formula  system  functional  remark  mean surface M–(μ_2-OH) distance [angstrom]  Bader group charge averaged over surface OH species with 2-fold cation coordination [e]  average metal–H₂O bond length of surface μ_1-H₂O [angstrom]  avg. H₂O Bader charge (at the surface, bound to 1 cation) [e]
freestanding (010) film of orthorhombic TiO₂ (brookite, space group Pbca) with a thickness of 6 cation layers  planes indexed using lattice constants 9.2, 5.4, 5.1 Å, after adsorption of 2 H₂O on each face of the 47 Å² cell  r2SCAN+rVV10  not checked against measurements  2.01  -0.62  2.13  0.04